| formula | symmetry | case | method | remark | result |
|---|---|---|---|---|---|
| single interstitial In atom in a-HfO2 | - | charge state +3, averaged over cells | DD-PBE0 on r2SCAN geometries | not checked against measurements; a learned potential made the glass; a lower path may be missing | activation barrier for moving 10 Å from the ground-state site 3.76 eV |
| monoclinic BiSbTe3 | P2/m, no. 10 | gold at an interstitial site, ordered alloy | DD-RSH-CAM + a hydrogenic model with r2SCAN's band mass | an unsure finite-size correction; a lower state may be missing; spin-orbit coupling matters here, and is left out; less sure for a partly filled d or f shell; this method missed its lab check | trap level Et − Ev (0/+) 0.47 eV; trap depth Ec − Et (0/+) 0.00 eV |
| inward Cl diffusion step at the Ti5Si3(0001) surface terminated by Si and Ti | - | θ_Cl = 2.1 atoms/nm², lowest surface minimum → lowest subsurface minimum ≤ 2.15 Å deep | BEEF-vdW + harmonic transition-state theory on rescaled rev-vdW-DF2 geometries and vibrations | not checked against measurements | log10 k (k in s⁻¹) at 200 °C -31.5; log10 k (k in s⁻¹) at 300 °C -23.8; log10 k (k in s⁻¹) at 400 °C -18.5 |
| Ge(100)-(2×1), with one H on each dimer atom | - | Cl atom (in Cl5Si2; bonded to Si; one of 5 alike) of the adsorbed product of the step Ge-H* + Si2Cl6 → Ge-Si(SiCl3)Cl2* + HCl (SiCl3 = trichlorosilyl), coverage 0.78 per nm² | r2SCAN on r2SCAN+rVV10 geometries | the product may have lower forms | Q_Bader of Cl (ground state) -0.73 e; Bader charge on Cl in the core-hole state, including the charge of the hole 0.02 e; ΔN_Bader of the adsorbate (core-hole state minus ground state, overestimates charge transfer) 0.30; full span of initial-state Cl 2p3/2 XPS shifts within the set of like atoms (highest − lowest) 0.11 eV |
| Al2O3 (amorphous, 7.2 surface OH per nm²) | - | C atom (bonded to 2 H and 2 C; C-C 1.53 to 1.54 Å) of intact adsorbed BuPO3H2, areal coverage of 0.45 per square nanometer | PBEsol ΔSCF on r2SCAN+rVV10 geometries | not checked against measurements; one small patch, and a learned potential made the glass; the surface is metastable, as it has a lower form | core-level C 1s binding-energy shift (relative to C bonded to 2 H and 2 C in gaseous BuPO3H2, 1.52 and 1.53 Å from its heavy neighbours) -0.27 eV |
| GaAlAs2 (P-4m2) containing 1.4×10²¹ Be atoms/cm³ in place of 12.5% of the Ga atoms | - | ordered alloy, periodic dopants in charge state q = 0, undoped lattice parameters from r2SCAN, w/o SOC | TASK on r2SCAN geometries | the same calculation in HSE06 missed its lab check | computed hole-induced band gap change in the pristine host (jellium model, equal carrier density) 0.029 eV; hole optical effective mass (undoped host, same hole concentration, jellium background) 0.507 m_e; unscreened plasma energy of the undoped host at the same hole concentration with a jellium background 1.93 eV |
| diamond cubic silicon | - | fluorine–antimony complex (F_i–Sb_Si), spin state with total moment 0 μB for defect charge +2 and 1 μB for defect charge +1 | HSE06 hybrid DFT | one charge is never the lowest (negative U); the pair isn't bound at some charges | trap level Et − Ev (+/2+) 0.78 eV; trap depth Ec − Et (+/2+) 0.36 eV |
| hydroxylated hexagonal (wurtzite) ZnO(10-10) with terminal OH at 3.0, bridging OH at 3.0 and H2O at 3.0 per nm² | - | Hf atom (in C8H25HfN4; bonded to 4 N, and to O of the surface) of reacted Hf(NMe2)4 (turned into C8H25HfN4 (with H from the slab, on O)), areal coverage of 0.75 per square nanometer | r2SCAN on r2SCAN+rVV10 geometries | other products may be lower | Q_Bader of Hf (ground state) 2.42 e; Bader charge on Hf in the core-hole state, including the charge of the hole 2.44 e; ΔN_Bader of the adsorbate (core-hole state minus ground state, overestimates charge transfer) 0.21 |
| second transition state in the aqueous cleavage of the Si-C bond of SiF3-C2H5 (a cluster model of a low-k film, as made or after a plasma) by F⁻ | - | 3 further explicit waters, etchant at 1 mol/L, associative path; at this point: Si-C breaks and H transfer | B3LYP-D4/C-PCM | - | Si(central)–C(leaving) bond length 2.171 Å; imag. freq. (abs. value) 1502 cm⁻¹ |
| β-Si3N4(0001) with 6.0 NH2 and 6.0 NH per nm² | - | band of the symmetric N-H stretch of weakly hydrogen-bonded NH2 bonded to Si (5 modes per cell) at the reacting site before the step N-MoF5* + NH3 → N-MoF4(NH2)* + HF (earlier: MoF6 binds at N-H and loses F as HF; one surface proton had also moved), 1.5 nm² cell | rev-vdW-DF2 | such values missed their lab check in r2SCAN+rVV10 | harmonic freq. (intensity-weighted avg.) 3410 cm⁻¹ |
| Zn_Al defect near the interface between amorphous Al2O3 and the amorphous InGaZnO4 beneath it | - | d = 0.0 Å from interface 1 into a-InGaZnO4, local coordination 5 × O | HSE06 hybrid DFT | one site in one model; a metastable level; this method missed its lab check; includes rebonding | vertical charge transition level above the VBM of amorphous InGaZnO4 (charge 0 → -1) 2.51 eV; relaxation energy after the vertical transition from charge 0 to -1 1.33 eV; vertical charge transition level above the VBM of amorphous InGaZnO4 (charge -1 → 0) 0.18 eV; relaxation energy after the vertical transition from charge -1 to 0 1.01 eV; mass-weighted structural difference between the equilibrium geometries in charge states 0 and -1 6.5 amu^½ Å |
| fluorinated monoclinic HfO2(-111), with 18.3 F per nm² | - | surface Hf atom (bonded to 4 F and 4 O; 2.2 Å below the adsorbate-free surface's top heavy atom) beside intact adsorbed W(CO)6, coverage 0.76 per nm² | PBEsol ΔSCF on r2SCAN+rVV10 geometries | its lab check passed, but had no case like this; the surface is metastable, as it has a lower form; a bond of the surface opens; less sure, as electrons probably drifted into a level that the hole pulls down; less sure for a transition metal in a compound | XPS chemical shift of Hf 4f7/2 from the substrate component 0.96 eV |